With PBE, we obtain for a (101)-oriented L10 PdPt surface (11.2 Å film) (remark: doubtful: it includes the strain energy of another functional's geometry) a specific surface energy of 1.4 J/m^2.

Calculations on tetragonal GeSi₂N₄ in I-42d with PBE yield a ΔEf of -0.7 eV per atom.